First-principles data

1. polar Pca2₁ ZrO2 containing Zn on 3.12% of cation sites together with compensating O-site vacancies on 1.56% of O sites, (111) film at -2% biaxial strain, one quasi-random Zr31ZnO63 cell: r2SCAN+rVV10 mean q_B(Zn) 1.37 e, mean q_B(Zr) 2.68 e, mean q_B(O) -1.34 e
2. Zn0.67Mg0.33O in the wurtzite structure with 4.17% of its O atoms removed without charge compensation, stress-free, one quasi-random Zn32Mg16O46 cell: r2SCAN+rVV10 mean q_B(Zn) 1.19 e, mean q_B(Mg) 1.73 e, mean q_B(O) -1.43 e